Crystal; Symmetry; System; Method; Remark; Result
hydroxylated hexagonal La2O3(0001), with 10.0 OH per nm²; -; "surface O atom (bonded to 3 La, and to Hf of the adsorbate; 0.3 Å below the adsorbate-free surface's top heavy atom) beside the adsorbed product of the step O-H* + O-Hf(C5H5)(NMe2)2* → (O)2Hf(C5H5)(NMe2)* + HNMe2 (earlier: HfCp(NMe2)3 binds at O-H and loses NMe2 as HNMe2), coverage 0.83 per nm²"; HSE06 ΔSCF on r2SCAN+rVV10 geometries; "its lab check passed, but had no case like this; one of several forms of this termination; the surface is metastable, as it has a lower form; the substrate's O line converged slowly; the product may have lower forms; a little less sure, as it converged slowly"; O 1s binding energy shift relative to the substrate peak 1.01 eV
amorphous In-Ga-O with In:Ga = 1:1; -; "O atom (neighbours In at 2.06 Å (which has 5 O), In at 2.10 Å (5 O), In at 2.17 Å (5 O); 2.94 Å from the defect) at interstitial H (charge -1; as H on metal; nearest metals In at 1.8 Å, In at 2.0 Å, Ga at 3.1 Å, Ga at 3.5 Å and Ga at 3.7 Å)"; LAK ΔSCF on r2SCAN geometries; "not checked against measurements; a learned potential made the glass; usually not the lowest form at this charge; without the cell's charged background, about 0.2 eV higher per unit of positive charge"; O 1s chemical shift in binding energy, referenced to the average of all O sites in the defect-free film -0.27 eV
Hf1 O4 Zr1; Pc; lanthanum-hydrogen pair (La_Hf–H_i), polar orthorhombic phase, Hf and Zr in alternate (001) planes, charge 0, atom: O with 2 Zr at 2.13 to 2.23 Å, 1 Hf at 2.17 Å and 1 La at 2.45 Å, 2.4 Å from the defect; PBEsol ΔSCF on r2SCAN geometries; such values missed their lab check; "O 1s XPS chemical shift vs. the equivalent site in the defect-free crystal -0.32 eV; ΔEB(O 1s) relative to the perfect-crystal O site average -0.09 eV"
amorphous Ga-Zn oxide (Ga:Zn = 5:1); -; "O atom (neighbours Ga at 1.83 Å (which has 4 O), Ga at 1.88 Å (4 O), Ga at 1.99 Å (6 O); 2.36 Å from the defect) at interstitial H (charge -1; as H on metal; nearest metals Zn at 1.6 Å, Ga at 1.7 Å, Ga at 3.0 Å, Ga at 3.1 Å and Ga at 3.6 Å)"; r2SCAN ΔSCF; "not checked against measurements; a learned potential made the glass; usually not the lowest form at this charge; without the cell's charged background, about 0.2 eV higher per unit of positive charge"; O 1s chemical shift in binding energy, referenced to the average of all O sites in the defect-free film -0.42 eV